First-principles data

[DFT-PBEsol] wurtzite InN [P63mc], -1.5% biaxial strain in the (0001) plane: incompressibility = 148 GPa; vs measured: unstrained InN (wurtzite, P63mc): bulk modulus = 139 GPa (from measured elastic constants)
[PET-OMAD-S (machine-learned potential)] NbWC [Pmn2₁]: incompressibility = 263 GPa
[DFT-PBEsol] NaLi2As [Fm-3m]: incompressibility = 36 GPa
[DFT-PBEsol] YPb₃S₄ [Pm-3m]: incompressibility = 65 GPa
[DFT-PBEsol] beta-tin germanium: incompressibility = 80 GPa; vs measured: Ge (Fd-3m): bulk modulus = 77.8 GPa
[GFN1-xTB (tight binding)] InB₃N₄ [P-43m]: incompressibility = 249 GPa
[DFT (LDA)] InScN2 [P-4m2]: incompressibility = 151 GPa
[PET-MAD-S 1.6 (machine-learned potential)] TiInN₂ [P4/nmm], 2 + 2 superlattice: incompressibility = 208 GPa
[DFT-PBEsol] GaInP₂ [P3m1]: incompressibility = 73 GPa
[MACE-MPA-0 (machine-learned potential)] Ga2PAs [R-3m], on the lattice of Al2PAs: incompressibility = 106 GPa
[DFT-PBEsol] O3-NaScO₂ [R-3m]: incompressibility = 112 GPa
[DFT (LDA)] NaCl-type barium oxide, at 3 GPa: incompressibility = 100 GPa; vs measured: BaO (Fm-3m) at ambient pressure: bulk modulus = 70.7 GPa (298 K, adiabatic)
[DFT-PBEsol] chalcopyrite magnesium germanium arsenide: incompressibility = 57 GPa
[DFT-PBEsol] AlBN₂ [P-4m2], +4.5% shear strain between [001] and [100]: incompressibility = 266 GPa
[DFT-PBEsol] Al₂GaP₂As [I-4m2]: incompressibility = 81 GPa
[PBE+D3(BJ)] GeSiC₂ [P-6m2], -1% uniaxial strain along [1-100]: incompressibility = 91 GPa